First-principles data

Compound, Space group, System, Method, Remark, Smallest-magnitude principal value of the ⁹¹Zr hyperfine tensor [MHz], Intermediate-magnitude principal value of the ⁹¹Zr hyperfine tensor [MHz], Largest-magnitude principal value of the ⁹¹Zr hyperfine tensor [MHz]
monoclinic zirconium dioxide, P21/c, "pair made of a Ta-on-Zr substitution and a vacancy on the O sublattice (Ta(Zr)–V(O)), charge 0, spin 1/2, on the O site with 4 Zr at a mean 2.21 Å, about C1 symmetry, nucleus: Zr with 7 O at 2.04 to 2.27 Å, 3.58 Å from the atom with the most spin", HSE06 hybrid DFT, hardly checked against measurements for such a metal; the isotropic part is numerically unsure by about 3 MHz; the isotropic part lacks core polarization, -4.72, -5.75, -6.40
HfZrO4, Pc, "La on Zr's site next to Ta on Hf's site, polar orthorhombic phase, Hf and Zr in alternate (001) planes, charge +1, spin 1/2, about C1 symmetry, nucleus: Zr with 7 O at 2.02 to 2.27 Å, 2.12 Å from the atom with the most spin", HSE06 hybrid DFT, "a lower, rearranged state exists; the isotropic part is numerically unsure by about 3 MHz; the isotropic part lacks core polarization", 14.4, 16.4, 17.6